{"compound": "KMg4Sb3", "space_group": "P4/mmm", "method": "PBE", "density ρ [g/cc]": 3.35, "cohesive energy of the solid [eV per atom]": 2.34}
{"compound": "SnBa", "space_group": "Pm3̄m", "method": "PBE", "enthalpy of formation [eV per atom]": -0.54}
{"compound": "Co₂YRbO₅", "space_group": "P4/mmm", "method": "r2SCAN+U+rVV10", "net spin moment [μ_B/atom]": 0.00}
{"compound": "KMgBr3", "space_group": "R3m", "method": "r²SCAN", "enthalpy of formation [eV per atom]": -1.74}
{"compound": "SnPd₂", "space_group": "Pnma", "method": "r²SCAN", "density ρ [g/cc]": 10.91, "energy relative to competing phases [meV/atom]": -12, "cohesive energy of the solid [eV per atom]": 4.35, "density of states at the Fermi level [per eV per atom]": 0.36, "experimental value": "density 11.08 g/cm³ (paolovite, calculated from cell, X-ray)"}
{"compound": "AlYCl₆", "space_group": "P312", "method": "r2SCANh", "volume [Å³ per atom]": 28.1}
{"compound": "AlSrBO₄", "space_group": "I4̄", "method": "r²SCAN", "enthalpy of formation [eV per atom]": -2.98}
{"compound": "CoF₃", "space_group": "C2/c", "system": "element: Co", "method": "PBEsol+U+V", "average linear-response Hubbard U [eV]": 6.66, "mean extended Hubbard parameter V for metal–ligand pairs (linear response) [eV]": 1.33, "fraction of d character at the top of the valence band in PBEsol+U+V [%]": 11}